Calculated properties

According to revPBE, Mg3Ag (Immm) has an average DOS within approximately ±0.4 eV of the Fermi level of 0.302 states/eV per atom, a Drude ħω_p (rms average over x, y and z) of 6.692 eV and a ⟨ρλ⟩ (orientational average) of 12.85 10⁻¹⁶ Ω m².
At the rev-vdW-DF2 level, Zr2GaBiTe2 (P-4m2) (remark: doubtful) shows an average DOS within approximately ±0.4 eV of the Fermi level of 0.270 states/eV per atom.
At the TPSS level, a substitutional silver atom in fcc copper (1 in 27) shows an average DOS within approximately ±0.4 eV of the Fermi level of 0.295 states/eV per atom.
According to PBEsol, a neutral Nb vacancy (3-fold site) in Ta2NbN3 (P3) (36-atom cell) has an average DOS within approximately ±0.4 eV of the Fermi level of 0.212 states/eV per atom.
At the r2SCAN level, NaCuAs (P6_3/mmc) (remark: doubtful) shows an average DOS within approximately ±0.4 eV of the Fermi level of 0.533 states/eV per atom.
According to LDA, NbW2MoS8 (Pmm2) has an average DOS within approximately ±0.4 eV of the Fermi level of 0.225 states/eV per atom.
At the PBE level, a substitutional vanadium atom in body-centered cubic molybdenum (1 in 32) shows an average DOS within approximately ±0.4 eV of the Fermi level of 0.660 states/eV per atom.
At the PBEsol level, Pb substituting for In in CaIn2 (Cmcm) (under +1% of biaxial strain in the (10-10) plane, 25% Pb) shows an average DOS within approximately ±0.4 eV of the Fermi level of 0.407 states/eV per atom.
According to PBE+D3(BJ), a neutral Ti vacancy in TiPt2Se6 (P-3m1) (36-atom cell) has an average DOS within approximately ±0.4 eV of the Fermi level of 0.298 states/eV per atom.
According to PW91, a neutral tin antisite on the carbon site (next to 3 Si and 1 Sn) in GeSi2C2Sn (P3m1) (24-atom cell) has an average DOS within approximately ±0.4 eV of the Fermi level of 0.118 states/eV per atom.
At the AM05 level, Sb substituting for Nb in TaNbW2C4 (P3m1) (1 in 4) shows an average DOS within approximately ±0.4 eV of the Fermi level of 0.391 states/eV per atom.
At the PBE level, L12 LaPb3 (Pm-3m) shows an average DOS within approximately ±0.4 eV of the Fermi level of 0.609 states/eV per atom, a shear modulus (VRH average) of 20.76 GPa, a Young's modulus (Voigt–Reuss–Hill average) of 54.35 GPa, an elastic tensor component C11 of 66.59 GPa, an elastic tensor component C12 of 37.87 GPa and an elastic tensor component C44 of 26.58 GPa.
According to r2SCAN, a neutral aluminum vacancy (site 1 of 2) in dhcp aluminum (P6_3/mmc) (36-atom cell) has an average DOS within approximately ±0.4 eV of the Fermi level of 0.389 states/eV per atom.
According to PBE, a neutral barium-site vacancy in BaAl4 (I4/mmm) (25-atom cell) has an average DOS within approximately ±0.4 eV of the Fermi level of 0.314 states/eV per atom.
According to LDA, molybdenum replacing hafnium in HfZr3TiN5 (R3m) (1 in 4) has an average DOS within approximately ±0.4 eV of the Fermi level of 0.330 states/eV per atom.
At the LDA level, HfVPt5NiSi8 (Pm) shows an average DOS within approximately ±0.4 eV of the Fermi level of 0.440 states/eV per atom.
At the PBEsol level, a nanosheet of Hf2Sn2Se4Te3S shows an average DOS within approximately ±0.4 eV of the Fermi level of 0.271 states/eV per atom.
At the PBEsol level, Th2Cu (I4/mcm) shows an average DOS within approximately ±0.4 eV of the Fermi level of 1.130 states/eV per atom.
According to PBE, Ni3AgAl4 (Cmmm) has an average DOS within approximately ±0.4 eV of the Fermi level of 0.327 states/eV per atom.
At the PBE level, a neutral carbon-site vacancy (next to 4 Ta and 2 V) in VTaC2 (P4/mmm) (32-atom cell) shows an average DOS within approximately ±0.4 eV of the Fermi level of 0.526 states/eV per atom.
At the PBE level, niobium replacing tantalum in TaWCN (Pmm2) (25% Nb) shows an average DOS within approximately ±0.4 eV of the Fermi level of 0.107 states/eV per atom.
At the PBE level, molybdenum replacing manganese in L10 MnGa (P4/mmm) (under +1.5% of biaxial strain in the (001) plane, 25% Mo) shows an average DOS within approximately ±0.4 eV of the Fermi level of 0.532 states/eV per atom, a spin polarization near E_F of -16.45 %, a net spin magnetisation per cell of 8.992 μB and a highest spin moment of any atom of 2.870 μB.
At the PBE level, cadmium replacing silver in Ta6AuAg (Pm-3) (1 in 4) (remark: doubtful) shows an average DOS within approximately ±0.4 eV of the Fermi level of 1.099 states/eV per atom.
At the PBEsol level, a neutral niobium-site vacancy (next to 6 P) in TaNb3AsP3 (Pmm2) (32-atom cell) shows an average DOS within approximately ±0.4 eV of the Fermi level of 0.416 states/eV per atom.